First-principles data

TiSiO4 (Cmmm), (100) surface, 12.6 Å film by GGA-PBEsol => ionization energy 7.62 eV
CuPt-ordered GaAlAs2 (R3m), (11-20) surface, 8.0 Å film by GGA-PBEsol => ionization energy 5.20 eV